First-principles data

compound, symmetry, case, method, remark, result
clean monoclinic ZrO2(-111) surface, -, "reacted F2 (split into 2 × F (on Zr)), coverage 0.75 per nm²", r²SCAN on r²SCAN+rVV10 geometries, other products may be lower, shift of the vacuum level by the adsorbate (relative to the adsorbate-free surface) 0.03 eV
a-Al2O3 (7.2 F/nm²), -, "surface O atom (bonded to 2 Al, and to Hf of the adsorbate; 2.1 Å below the adsorbate-free surface's top heavy atom) beside intact adsorbed HfCl4, coverage 0.90 per nm²", PBEsol ΔSCF on r²SCAN+rVV10 geometries, "its lab check passed, but had no case like this; one small patch, and a learned potential made the glass; the surface is metastable, as it has a lower form; at best metastable, as a reacted form is lower", "core-level O 1s binding energy (from the vacuum level of the adsorbate-free surface, calibrated to one measured line) 537.51 eV; core-level O 1s binding-energy shift (relative to the substrate's own line) -0.23 eV"
a-In–Ga–Zn–O with cation ratio In:Ga:Zn = 1:2:1, -, "O atom (neighbours Ga at 1.88 Å (which has 5 O), Zn at 1.89 Å (3 O), Zn at 2.11 Å (4 O), In at 2.36 Å (6 O); 2.41 Å from the defect) at an O vacancy holding one H (charge +1; as H on metal; the missing O was bonded to 1 Ga and 3 Zn; nearest metals Zn at 1.7 Å, Zn at 1.9 Å, Zn at 2.1 Å, Ga at 2.7 Å and In at 3.5 Å)", LAK on r²SCAN geometries, "such values missed their lab check; a learned potential made the glass; the sign means little, as η is near 1", quadrupole coupling C_Q of ¹⁷O 2.91 MHz; field-gradient asymmetry η 0.85
gas-phase reaction HfI4 + Si(NH2)3 → HfI3 + SiI(NH2)3, -, "second reactant: a molecular model of a K centre, which is a threefold Si with an unpaired electron; surface modeled: silicon nitride", transition-state theory with Eckart tunneling on PW6B95-D3(BJ)//ωB97X-D3(BJ), "not checked against measurements; in ωB97M-V at 300 °C it's limited by collisions, so only an upper bound; the pair has a much lower bound form, so the molecule may stay on the site instead; another of the model's groups binds in the highest saddle, which may lie too low; overstated, as the saddle lies below the reactants; the pair may be trapped as a complex; strong spin-orbit coupling is left out", "log10 of the rate constant in cm³ molecule⁻¹ s⁻¹ (100 °C, high-pressure limit) -11.0; log10 of the rate constant in cm³ molecule⁻¹ s⁻¹ (200 °C, high-pressure limit) -10.5; log10 of the rate constant in cm³ molecule⁻¹ s⁻¹ (300 °C, high-pressure limit) -10.2; log10 of the rate constant in cm³ molecule⁻¹ s⁻¹ (400 °C, high-pressure limit) -10.0"
the gas-phase dissociative electron attachment e⁻ + PO(OMe) → P(OMe) + O⁻, -, -, CCSD(T)//ωB97X-D3(BJ), not checked against measurements, thermochemical threshold energy at 0 K 5.72 eV
gas-phase reaction SiCl2 → SiCl + Cl, -, -, PBE0-D3(BJ), -, bond dissociation enthalpy at 298 K 430.3 kJ/mol; reaction entropy at 298 K and 1 bar 121 J/(mol K)
gas-phase reaction GaCl2(NHMe) → GaHCl2 + HN=CH2, -, -, transition-state theory on ωB97M-V//PBE0-D3(BJ), not checked against measurements, log10 of the high-pressure rate constant in s⁻¹ (200 °C) -8.0; log10 of the high-pressure rate constant in s⁻¹ (300 °C) -4.3; log10 of the high-pressure rate constant in s⁻¹ (400 °C) -1.8
the gas-phase dissociation C2F5CN → CF2CN + CF3, -, parent molecule: pentafluoropropionitrile, B2GP-PLYP-D3(BJ)//ωB97X-D3(BJ), not checked against measurements, bond dissociation energy at 0 K 3.63 eV
[Cd(OH)2(H2O)3](aq), -, "distorted square pyramidal, singlet", B3LYP-D4/C-PCM with no outer waters, -, bond length from Cd to hydroxide 2.116 Å; shortest bond length from Cd to water 2.443 Å; longest bond length from Cd to water 2.519 Å
gas-phase reaction Bi(NHtBu)3 → Bi(NH2)(NHtBu)2 + Me2C=CH2, -, -, transition-state theory on PBE0-D3(BJ), not checked against measurements, log10 of the high-pressure rate constant in s⁻¹ (200 °C) -14.3; log10 of the high-pressure rate constant in s⁻¹ (300 °C) -9.4; log10 of the high-pressure rate constant in s⁻¹ (400 °C) -5.9
a-In–Ga–Zn–O with cation ratio In:Ga:Zn = 1:1:4, -, "Zn atom (bonded to 4 O; 3.63 Å from the defect) at an O vacancy holding one H (charge -1; as H on metal; the missing O was bonded to 4 Zn; nearest metals Zn at 1.1 Å, Zn at 1.6 Å, Zn at 2.2 Å, Zn at 3.2 Å and Zn at 3.3 Å)", LAK on r²SCAN geometries, "such values missed their lab check; a learned potential made the glass; metals trap two of the electrons, and in HSE06 such forms are almost never as stable as charge +1; includes a lasting rearrangement of the glass", quadrupole coupling C_Q of ⁶⁷Zn -20.8 MHz
OH⁻-mediated Ge–O bond scission in the GeO2 model cluster Ge(OH)F2-OGe(OH)3 in water, -, "3 further explicit waters, etchant at 1 mol/L, associative path", LC-ωPBE-D3(BJ)/SMD//B3LYP-D4, "this method missed its lab check; in ωB97M-V/SMD it lies below a neighboring minimum, so is no barrier from that side", "Gibbs energy of the first transition state relative to the separated reactants (Ge-O forms, 25 °C) -16.1 kJ/mol; Gibbs energy of the second transition state relative to the separated reactants (H transfer, 25 °C) -13.4 kJ/mol; Gibbs energy of the third transition state relative to the separated reactants (2 H transfers, 25 °C) -31.4 kJ/mol"
sinoite (Si2N2O), -, "titanium replacing silicon (TiSi), charge -2, spin 1, about C1 symmetry, nucleus: Si with 1 O at 1.64 Å and 3 N at 1.64 to 1.75 Å, 3.01 Å from the atom with the most spin", r²SCAN on HSE06 geometries, this charge is never the stable one; the ground state is unsure, net spin on the atom (in its Voronoi cell) 0.013 electrons
bare Ru(0001) slab, -, "Hf(NO3)4 adsorbed on a full inhibitor layer of (dimethylamino)trimethylsilane (bound by SiMe3(NMe2) → SiC5H14N* + ½ H2; 1.9 per nm²), less one molecule per cell,, 1.57 nm² cell", rev-vdW-DF2//r²SCAN+rVV10, not checked against measurements, molecular adsorption energy (negative if bound) -2.11 eV
dimer-reconstructed Si(100)-(2×1) surface with each dimer atom capped by one H, -, "etch step (*Si)2SiF2 + HF(g) → (*Si)SiF3 + *SiH (HF breaking the Si-Si back bond; once the site has reacted with 1 HF), 1.18 nm² cell", r²SCAN+rVV10, -, zero-point correction to the activation barrier (from the adsorbed state) -0.14 eV; zero-point correction to the transition-state energy (relative to the separated reactants) -0.07 eV; zero-point correction to the adsorption energy before reaction 0.06 eV; zero-point correction to the reaction energy (from the separated reactants to the product) 0.03 eV
hfac* + N2H4* → Hhfac* + NH2NH* on Rh(211), -, "Hhfac: hexafluoroacetylacetone (enol), hfac: hexafluoroacetylacetonate", rev-vdW-DF2, this method missed its lab check; a lower minimum lies just before the saddle, activation barrier from the separately adsorbed reactants 0.37 eV
Si–Si bond cleavage by water in the presence of aqueous ethylenediamine in the Si model cluster Si(SiH3)(OH)2-SiH3, -, "3 further explicit waters, etchant at 1 mol/L, associative path", ωB97M-V/SMD//B3LYP-D4, this method missed its lab check, electronic energy of the reactant complex relative to the separated reactants -60.5 kJ/mol; electronic energy of the first transition state relative to the separated reactants (Si-O forms and 2 H transfers) -17.3 kJ/mol; electronic energy of the first intermediate relative to the separated reactants (adduct) -42.9 kJ/mol; electronic energy of the second transition state relative to the separated reactants (Si-Si breaks) -37.6 kJ/mol; electronic energy of the second intermediate relative to the separated reactants (with the bond broken and a new group on the center) -56.7 kJ/mol; electronic energy of the third transition state relative to the separated reactants (H transfer) -51.9 kJ/mol
the reaction C2H5* + O* → C2H4* + OH* on Ni(111), -, -, harmonic transition-state theory on r²SCAN+rVV10//rev-vdW-DF2, the same calculation in rev-vdW-DF2 missed its lab check on barriers, "log10 of the forward rate constant in s⁻¹ (200 °C, per site at unit coverages) 4.4; log10 of the forward rate constant in s⁻¹ (300 °C, per site at unit coverages) 5.8; log10 of the forward rate constant in s⁻¹ (400 °C, per site at unit coverages) 6.9; log10 of the backward rate constant in s⁻¹ (300 °C, per site at unit coverages) 3.2"
"a-InGaZnO4 (low density, 5.24 g/cc)", -, "Ga atom (bonded to 4 O; 3.87 Å from the defect) at an O vacancy holding one H (charge +1; as H on metal; the missing O was bonded to 2 Ga and 1 Zn; nearest metals Ga at 1.8 Å, Ga at 2.1 Å, Zn at 2.7 Å, In at 3.6 Å and In at 3.9 Å)", r²SCAN, "not checked against measurements; a learned potential made the glass; without the cell's charged background, about 0.2 eV higher per unit of positive charge; with the core hole its sign may differ", initial-state Ga 1s binding-energy shift (relative to its element's mean in the defect-free film) 0.29 eV; initial-state Ga 1s binding-energy shift (relative to the same atom without the defect) 0.03 eV
ZnO (P63mc) with H on 2.08% of the O sites (8.8×10²⁰ cm⁻³), -, "periodic array of neutral dopants, at the undoped r2SCAN lattice, site symmetry 3m, no spin-orbit coupling", LAK on r²SCAN geometries, "not checked against measurements; another form is close in energy, and other methods may prefer it", shift of the valence band edge on doping (aligned at the host's cores) -0.035 eV; spectral weight kept by the valence band edge 91 %; share of the valence band edge on H 0.0 %; shift of the conduction band edge on doping (aligned at the host's cores) 0.134 eV; spectral weight kept by the conduction band edge 96 %; share of the conduction band edge on H 1.9 %
wurtzite Al0.75Sc0.25N with Mg on 12.5% of the cation sites and compensating vacancies on 4.17% of the N sites, -, "stress-free, one quasi-random Al30Sc12Mg6N46 cell", LDA, not checked against measurements, lattice constant a 3.255 Å; lattice constant c 4.928 Å
alpha-quartz SiO2, -, "fluorine–vacancy defect pair (FO–VSi), charge -1, atom: Si with 5 O at 1.67 to 1.83 Å and 1 Si at 2.50 Å, 1.8 Å from the defect", r²SCAN ΔSCF, such values missed their lab check; the frozen core may make Si's shifts 10 to 20% too large, core-level Si 2p binding-energy shift (relative to the perfect crystal) -1.37 eV; initial-state part of the Si 2p shift (relative to the perfect crystal) -1.07 eV; final-state (screening) part of the Si 2p shift (relative to the perfect crystal) -0.30 eV
HfZrO4, Pc, "F on O's site next to N on O's site, polar orthorhombic phase, Hf and Zr in alternate (001) planes, charge 0, on the O site with 2 Zr at 2.04 to 2.16 Å and 1 Hf at 2.13 Å and the O site with 2 Hf at 2.12 to 2.24 Å and 2 Zr at 2.15 to 2.26 Å, atom: Hf with 5 O at 2.07 to 2.18 Å, 1 N at 2.17 Å and 1 F at 2.26 Å, 2.2 Å from the defect", r²SCAN ΔSCF, "such values missed their lab check, which had only other elements; the frozen core may make Hf's shifts 10 to 20% too large", core-level Hf 4f binding-energy shift (relative to the perfect crystal) -0.17 eV; initial-state part of the Hf 4f shift (relative to the perfect crystal) -0.10 eV; final-state (screening) part of the Hf 4f shift (relative to the perfect crystal) -0.07 eV
a-Al3Ni, -, melt-quenched, PBEsol, not fully relaxed; a learned potential made the glass, shortest distance from Ni to the nearest Ni 2.38 Å; shortest distance from Ni to the nearest Al 2.27 Å; shortest distance from Al to the nearest Al 2.51 Å
D8m Mo5Si3, -, -, r²SCAN, not checked against measurements, share of the projected density of states at the Fermi level (Si s orbitals) 1 %; share of the projected density of states at the Fermi level (Si p orbitals) 4 %; share of the projected density of states at the Fermi level (Si d orbitals) 2 %; share of the projected density of states at the Fermi level (Mo s orbitals) 2 %; share of the projected density of states at the Fermi level (Mo p orbitals) 2 %; share of the projected density of states at the Fermi level (Mo d orbitals) 90 %
single H-for-Ti substitution 1.0 Å under the terminating Si plane of C54 TiSi2(111), -, "axes a < b < c, H sits at the side of the vacancy, whose formation is included", rev-vdW-DF2, the clean surface is partly reconstructed, height of H above the clean surface's top atoms 0.65 Å; displacement of H from the lattice site 2.12 Å; distance from H to the nearest Si 1.51 Å; Bader charge of H -0.58 e; largest displacement of a host atom 0.30 Å
rhombohedral Pb2ZrTiO6, "R3m, rhombohedral", "molybdenum replacing lead (MoPb), on the 3a site with 9 O neighbours at a mean 2.77 Å", DD-RSH-CAM, -, "distance from the Mo atom to its nearest neighbour, O (charge -1) 2.10 Å; displacement of the Mo atom from the lattice site (charge -1) 1.34 Å; distance from the Mo atom to its nearest neighbour, O (charge -4) 2.12 Å; displacement of the Mo atom from the lattice site (charge -4) 1.40 Å"
β-CuSe, -, "r2SCAN structure, axes a < b < c", r²SCAN with spin–orbit coupling + Boltzmann transport with a constant mean free path, not checked against measurements, "transverse orbital magnetoresistance Δρ/ρ (averaged over three axes, with field times mean free path at 100 T nm) 2.8 %; transverse orbital magnetoresistance Δρ/ρ (averaged over three axes, with field times mean free path at 1000 T nm) 84 %; longitudinal orbital magnetoresistance Δρ/ρ (averaged over three axes, with field times mean free path at 100 T nm) 0.52 %; longitudinal orbital magnetoresistance Δρ/ρ (averaged over three axes, with field times mean free path at 1000 T nm) 6.8 %"
"TaCl5 on β-Si3N4(0001) (6.0 F/nm², 6.0 NH/nm²)", -, "coverage 0.67 per nm², intact", RPBE-D3//r²SCAN+rVV10, not checked against measurements, adsorption energy (negative if bound) -0.54 eV
wurtzite GaN with Y on 41.7% of the cation sites, -, "stress-free, one quasi-random Ga28Y20N48 cell, uniform polarization reversal through the layered hexagonal structure", r²SCAN, not checked against measurements, "switching barrier 184.6 meV per formula unit; energy of the reversed state relative to the start, with the dopants left in place -8.1 meV per formula unit"
reaction NiCp2(g) + 3 SiH2I2(g) → NiSi2(s) + 2 CpH(g) + SiI2(g) + 4 HI(g), -, -, r²SCAN+rVV10//rev-vdW-DF2, "this method missed its lab check, putting depositions too far uphill", electronic reaction energy 2.42 eV; reaction free energy with each gas at 1 bar (200 °C) 0.49 eV; reaction free energy with each gas at 1 bar (300 °C) 0.11 eV; reaction free energy with each gas at 1 bar (400 °C) -0.27 eV
a-SiO_x with x = 1.5 (simulation cell: Si44O66), -, "one H2 molecule, at one cell's lowest site, centred 2.94 Å from the nearest atom of the undisturbed glass, closest contact H to O 2.70 Å", r²SCAN on r²SCAN+rVV10 geometries, not checked against measurements; the glass is a bond-switching model, "solution energy (from the free gas, negative if bound) -0.05 eV"